{"compound": "Ba2LaTi2O7", "space_group": "I4/mmm", "method": "optB88-vdW+U", "electronic density of states near the Fermi level (within about 0.4 eV) [states/eV per atom]": 0.327}
{"compound": "TaNi4Ga", "space_group": "C2/m", "system": "(010) surface, 11.7 Å film", "method": "HSEsol", "remark": "doubtful: it includes the strain energy of another functional's geometry", "surface energy [J/m²]": 2.61}
{"compound": "Sn3NiPt2La3", "space_group": "P-62m, hexagonal", "method": "HSEsol", "electronic density of states near the Fermi level (within about 0.2 eV) [states/eV per atom]": 0.277}
{"compound": "AgPtY", "system": "(010)-oriented film, approximately 14 Å thick, indexed in the unit cell of the ordered structure", "method": "DFT-r2SCAN", "vacuum work function [eV]": 2.61}
{"compound": "Al2S3", "space_group": "I4_1md, tetragonal", "method": "DFT-r2SCAN", "cell volume per atom [A^3/atom]": 23.9}
{"compound": "Ga2Ag2MgSr", "system": "(10-10)-oriented film, t ≈ 12 Å, outermost Ag atoms replaced with Au", "method": "DFT-r2SCAN", "vacuum work function [eV]": 4.31}
{"compound": "ZrHfN", "space_group": "P2/m, monoclinic", "method": "DFT-r2SCAN", "cell volume per atom [A^3/atom]": 15.9}
{"compound": "(100) In2AsSb surface", "space_group": "C2/m, monoclinic", "system": "13.5 Å slab", "method": "DFT-HSE06", "vacuum work function [eV]": 4.09}
{"compound": "Cu2Ir2S3O3", "space_group": "Cm, monoclinic", "method": "SevenNet-l3i5 (machine-learned potential)", "ΔHf [eV/atom]": -0.32}
{"compound": "(001) PdPt2Fe3 surface", "space_group": "P2/m, monoclinic", "system": "6.5 Å slab", "method": "mTASK", "net spin moment [Bohr magnetons per atom]": 1.91}
{"compound": "Hf3Sr2BaO9", "space_group": "P4/mmm, tetragonal", "system": "neutral V_Hf defect (site 2 of 2), supercell of 30 atoms", "method": "DFT-HSE06", "calculated largest gap near EF [eV]": 3.430, "net spin magnetisation per cell [μB]": 4}
{"compound": "BiCaBaBr", "space_group": "R-3m, rhombohedral", "system": "neutral V_Ca defect, 32-atom cell, chemical potentials of the pure elements", "method": "DFT-r2SCAN", "defect formation enthalpy ΔHf [eV]": 3.85}
{"compound": "Al3Cu3NbTa", "space_group": "P4mm, tetragonal", "method": "vdW-DF2", "electronic density of states near the Fermi level (within about 0.4 eV) [states/eV per atom]": 0.612}
{"compound": "Ni2Pt3Ti5Ge5", "space_group": "C2, monoclinic", "system": "Ga_Ge defect (site 1 of 3), 1/10 substitution", "method": "DFT-HSE06", "calculated largest gap near EF [eV]": 0.905, "calculated HOMO-LUMO gap [eV]": 0.000}
{"compound": "(010) PtHfSi surface", "space_group": "P2_1/m, monoclinic", "system": "7.8 Å slab", "method": "TM", "calculated E_gap [eV]": 0.00}
{"compound": "Al5RhTi", "space_group": "P4/mmm, tetragonal", "method": "DFT-HSE06", "electronic density of states near the Fermi level (within about 0.4 eV) [states/eV per atom]": 0.284}
{"compound": "MgZn5O6", "space_group": "P-4m2", "system": "neutral Mg vacancy, 48-atom cell", "method": "vdW-DF2", "remark": "doubtful: the moment doesn't fit the electron count, so bands are partly filled on this k-mesh", "net spin magnetisation per cell [μB]": 1.882, "largest local magnetic moment (spin contribution) [μB]": 0.310}
{"compound": "hexagonal GaMn3", "system": "Co_Ga defect, 1/6 substitution", "method": "DFT-r2SCAN", "remark": "not the ground state", "unit-cell parameter a [Å]": 5.494, "lattice parameter c [Å]": 4.438, "doped-site bond distance d_avg, averaged over the 12 nearest neighbours [Å]": 2.695, "volumetric strain based on volume per atom [%]": 0.602}
{"compound": "LiCa5Zn5Sn", "space_group": "Imm2", "method": "DFT-r2SCAN", "cell volume per atom [A^3/atom]": 23.3}
{"compound": "MoTiW2Si4", "space_group": "Pmm2, orthorhombic", "method": "DFT-HSE06", "electronic density of states near the Fermi level (within about 0.4 eV) [states/eV per atom]": 0.342}
{"compound": "(100) ZnPdLa3 surface", "space_group": "C2/m, monoclinic", "system": "8.2 Å slab", "method": "DFT-HSE06", "remark": "doubtful: it includes the strain energy of another functional's geometry", "surface energy [J/m²]": 0.86}
{"compound": "Y2RhAl8", "space_group": "P4/mmm", "system": "Zn substituting for Al (site 3 of 3), 12.5% Zn", "method": "optPBE-vdW", "electronic density of states near the Fermi level (within about 0.4 eV) [states/eV per atom]": 0.301}
{"compound": "Fe4Pt3Ni", "space_group": "P4/mmm", "system": "(110) surface, 7.5 Å film", "method": "DFT (LDA)", "net spin moment [Bohr magnetons per atom]": 1.67}
{"compound": "(010) Ag2ThBa2Se5 surface", "space_group": "C2/m, monoclinic", "system": "4.3 Å slab", "method": "DFT-HSE06", "calculated minimum direct band gap [eV]": 2.808}